Calculated properties

1. non-crystalline InGaZnO₄ formed by cooling at 270 kelvin per picosecond, O atom (neighbours Zn at 1.93 Å (which has 4 O), Zn at 2.05 Å (4 O), In at 2.18 Å (6 O), In at 2.39 Å (6 O); 2.59 Å from the defect) at an O vacancy (charge 0; the missing O was bonded to 1 In, 1 Ga and 2 Zn; nearest metals Ga at 1.5 Å, Zn at 1.8 Å, In at 2.3 Å, Zn at 2.6 Å and Ga at 3.4 Å), convolved with a 1 eV broadening function, energies calibrated on the observed peak of ZnO: r2SCAN with half a core hole (remark: such values missed their lab check; a learned potential made the glass; the structure isn't a minimum in HSE06; includes a lasting rearrangement of the glass) photon energy at which the O K-edge absorption cross section first reaches 0.25 Mb 531.01 eV, centroid energy of the O K-edge absorption spectrum between 528 and 548 eV 538.49 eV, O K-edge XAS peak position (1st of 3 peaks) 533.7 eV, O K-edge NEXAFS peak energy (2nd peak out of 3) 537.9 eV, energy of the 3rd of 3 absorption maxima at the oxygen K edge 541.1 eV